Zr2N2Te (Immm) was studied in AM05, where its threshold energy for strong absorption (10 per micrometer) equals 2.169 eV, its reflectance at 589 nm equals 38.70 %, its n(589 nm) equals 4.267, its k at 589 nm equals 0.317, its n(193 nm) equals 2.209 and its k at 193 nm equals 1.624.
Within vdW-DF-cx, PdCr$_2$B$_2$ (Immm) (remark: not the ground state; doubtful: it includes the strain energy of another functional's geometry) is found to have a ΔE$_f$ of -0.16 eV/atom.
Within PBEsol, Zn$_2$HgCdS$_4$ (I-42m) is found to have a direction-averaged hole mass m$_h$ (harmonic mean) of 0.251 mₑ.
Within HSE06, ZnKRbSe (F-43m) is found to have an electron band mass of 0.44 mₑ.
Within r2SCAN, WPdNi6 (P4/mmm) is found to have a V/N of 11.6 Å3/atom.
Within r2SCAN, Mg$_2$Sb$_2$O$_7$ (C2/m) is found to have a direction-averaged hole mass m$_h$ (harmonic mean) of 4.217 mₑ, a modulus of rigidity (Hill average) of 40.53 GPa, a VRH-averaged elastic modulus E of 106.7 GPa, a ν$_{VRH}$ of 0.317 and a v$_L$ (polycrystal) of 5.809 km s⁻¹.
SnAu$_6$Sr$_2$ (Fm-3m) was studied in PET-MAD-S 1.6 (machine-learned potential), where its wavenumber of the lowest-lying optical phonon at the Brillouin zone centre (negative if imaginary) equals 44.82 cm^-1.
Within EV93, BaCaAl4O8 (Pm) (-2.25% biaxial strain in the (100) plane) is found to have a 50th-percentile optical transition energy of 11.98 eV.